Computed values

Q: What does GGA-PBE give for trigonal CdZn3S4 (P3m1)?
A: The average volume per atom is 21.6 Å³ per atom.

Q: What does GGA-PBEsol give for InB2N2P (Cm)?
A: The calculated band gap Eg is 0.72 eV.